Computed values

Cd2Mn3O8 [C2/m] / WC / formation energy from the elements: -1.77 eV/atom
NaSrIn3P4 [P-43m] / PBE+D3(BJ) / calculated min. direct gap: 0.312 eV